Simulation summary

Crystal  Space group  System  Theory  Remark  Result
TiW6  No. 12  -  DFT-LDA  -  density of states N(E) averaged over approximately EF ± 0.2 eV 0.486 states/eV per atom
IrPtSi2  P21/m  (010) surface, 3.6 Å film  GGA-PBEsol  -  density of states N(E) averaged over approximately EF ± 0.2 eV 0.502 states/eV per atom
MnCo2O6  No. 12  isolated sheet, 1L  PBE+D3(BJ)  -  density of states N(E) averaged over approximately EF ± 0.2 eV 0.735 states/eV per atom; spin polarisation in the vicinity of the Fermi level -53.00 %; max. atomic spin moment ms 2.692 Bohr magnetons
SrCaN  P2/m  (110) surface, 9.5 Å film  AM05  -  density of states N(E) averaged over approximately EF ± 0.2 eV 0.286 states/eV per atom
3R-NbS2  -  isolated sheet, 3 monolayers  GGA-PBE  -  density of states N(E) averaged over approximately EF ± 0.2 eV 0.856 states/eV per atom
L12 Fe3Pt(111) surface  -  6.4-Å-thick slab  WC  -  density of states N(E) averaged over approximately EF ± 0.2 eV 1.311 states/eV per atom; spin polarisation in the vicinity of the Fermi level -61.75 %; max. atomic spin moment ms 2.817 Bohr magnetons
MnCo  No. 221  -  optB86b-vdW  -  density of states N(E) averaged over approximately EF ± 0.2 eV 0.929 states/eV per atom; average band velocity magnitude at EF 2.995 10⁵ m/s; spin polarisation in the vicinity of the Fermi level 79.33 %; max. atomic spin moment ms 2.716 Bohr magnetons
CoNi2Si6  No. 139  -  DFT-LDA  -  density of states N(E) averaged over approximately EF ± 0.2 eV 0.174 states/eV per atom
rock-salt ScS(001) surface  -  7.7-Å-thick slab  r²SCAN  -  density of states N(E) averaged over approximately EF ± 0.2 eV 0.446 states/eV per atom
alpha-MoB2(10-11) surface  No. 191  4.1-Å-thick slab  r²SCAN  -  density of states N(E) averaged over approximately EF ± 0.2 eV 0.544 states/eV per atom
orthorhombic NiGe  No. 62  -  PBEsol+SOC  -  density of states N(E) averaged over approximately EF ± 0.2 eV 0.288 states/eV per atom
TiSnS4  No. 10  isolated sheet, 2 monolayers  DFT-LDA  doubtful  density of states N(E) averaged over approximately EF ± 0.2 eV 0.171 states/eV per atom
ScAu3(0001) surface  No. 194  4.8-Å-thick slab  GGA-PBEsol  doubtful  density of states N(E) averaged over approximately EF ± 0.2 eV 0.395 states/eV per atom
ZrVC2(11-20) surface  No. 166  6.2-Å-thick slab  r²SCAN  -  density of states N(E) averaged over approximately EF ± 0.2 eV 0.395 states/eV per atom
B31 MnP(001) surface  -  8.8-Å-thick slab  GGA-PBE  -  density of states N(E) averaged over approximately EF ± 0.2 eV 0.638 states/eV per atom; spin polarisation in the vicinity of the Fermi level -37.80 %; max. atomic spin moment ms 2.344 Bohr magnetons
HfZrN2  No. 187  -  DFT-LDA  -  density of states N(E) averaged over approximately EF ± 0.2 eV 0.267 states/eV per atom
ZrTiC2(11-20) surface  No. 166  8.0-Å-thick slab  DFT-LDA  -  density of states N(E) averaged over approximately EF ± 0.2 eV 0.434 states/eV per atom
Ni2InSb(100) surface  No. 31  7.7-Å-thick slab  AM05  -  density of states N(E) averaged over approximately EF ± 0.2 eV 0.585 states/eV per atom
PdZn  -  (101) film, about 9 Å thick, with Hg for the outermost Zn  GGA-PBE  -  density of states N(E) averaged over approximately EF ± 0.2 eV 0.290 states/eV per atom
tetragonal rutile VO2(100) surface  -  4.5-Å-thick slab  r2SCAN+rVV10  -  density of states N(E) averaged over approximately EF ± 0.2 eV 0.334 states/eV per atom; spin polarisation in the vicinity of the Fermi level 100 %
MnAl12  Im-3  (001) surface, 11.1 Å film  GGA-PBEsol  -  density of states N(E) averaged over approximately EF ± 0.2 eV 0.410 states/eV per atom
TaSnS2Se2  No. 6  isolated sheet, 2 monolayers  optB86b-vdW  -  density of states N(E) averaged over approximately EF ± 0.2 eV 0.409 states/eV per atom
Ni3Sn  No. 59  -  r²SCAN  doubtful  density of states N(E) averaged over approximately EF ± 0.2 eV 0.649 states/eV per atom
SrCdSi3(100) surface  No. 107  9.3-Å-thick slab  revPBE+D3(BJ)  doubtful  density of states N(E) averaged over approximately EF ± 0.2 eV 0.508 states/eV per atom